First-principles data

Formula & Space group & Functional & Plasma frequency ω$_{p}$ of the free electrons [eV] \\
\hline
CaNbPt & F-43m & r2SCAN, from the optical spectrum & 2.40 \\